HISS gives self-trapped holes (a peroxide at charge +2) in amorphous Ga-Zn oxide (Ga:Zn = 1:2) (remark: a learned potential made the glass; not checked against measurements, and a related check on crystals missed) a standard deviation of the (+2/0) charge transition level across sites at the top of the valence band of 0.31 eV and a SD of ε(+2/0) − E_VBM over sites at the valence band top of 0.31 eV.